| Formula | Case | Method | IAO charge on Co [e] | Intrinsic atomic orbital charge on the acetylacetonate ligand [e] | Mean IAO partial charge on the H₂O ligands [e] | Highest IAO charge on any H atom [e] |
|---|---|---|---|---|---|---|
| [Co(C$_5$H$_7$O$_2$)(H$_2$O)$_4$]2+ cation in aqueous media | octahedral, singlet, ligand bound by 2 carbonyl O; ligand, in any protonation state: acetylacetonate | ωB97M-V/SMD//B3LYP-D4 with no outer waters | 1.48 | -0.30 | 0.21 | 0.452 |